DFT results

r2SCAN with HSE06 band edges run on MgAu2F8 (P21/c), S on F's site, site 4e at 0.43 0.7 0.28 finished: unpaired-spin count for q = +2 = 1
r2SCAN with HSE06 band edges run on molybdenum trioxide (#33), Nb dopant on a Mo site (NbMo) finished: unpaired-spin count for q = +3 = 2
r2SCAN with HSE06 band edges run on tetragonal strontium magnesium molybdate, Li dopant on a Sr site (LiSr) finished: unpaired-spin count for q = 0 = 1
r2SCAN with HSE06 band edges run on ZrCa2O4 (#55), Nb dopant on a Zr site (NbZr) finished: unpaired-spin count for q = -1 = 2
r2SCAN with HSE06 band edges run on scheelite-type yttrium orthovanadate (#88), vanadium vacancy (Vac_V) finished: unpaired-spin count for q = +3 = 2
r2SCAN with HSE06 band edges run on MgB2C2 (#64), native B interstitial (B_i) (remark: further charges may be stable) finished: unpaired-spin count for q = -1 = 0.00, unpaired-spin count for q = -2 = 1
r2SCAN with HSE06 band edges run on bismuth triborate (#29), native B interstitial (B_i) (remark: further charges may be stable) finished: unpaired-spin count for q = 0 = 1, unpaired-spin count for q = -1 = 0.00
r2SCAN with HSE06 band edges run on barium dititanate (#62), Ti vacancy (VTi), site 4c at 0.15 0.25 0.59 finished: unpaired-spin count for q = +4 = 2
r2SCAN with HSE06 band edges run on T-yttrium tantalate, Ta vacancy (VTa) finished: unpaired-spin count for q = +3 = 2, unpaired-spin count for q = -3 = 0.00
r2SCAN with HSE06 band edges run on Bi2SrO6 (#162), N dopant on an O site (NO) finished: unpaired-spin count for q = +1 = 0.00
r2SCAN+rVV10 with HSE06 band edges run on Te2SeO7 (#31), Cu at an interstitial site (Cu_i) (remark: further charges may be stable) finished: unpaired-spin count for q = +3 = 0.00
r2SCAN with HSE06 band edges run on NaI3O8 (#81), native O interstitial (O_i) finished: unpaired-spin count for q = 0 = 0.00